DFT results

Q: What does r2SCAN give for Mn$_{3}$Co$_{3}$AsP$_{2}$ (space group P-62m, #189) (+4.5% [1-100]/[11-20] shear strain) (remark: doubtful: it includes the strain energy of another functional's geometry)?
A: The E$_{strain}$ is 7.388 meV per atom.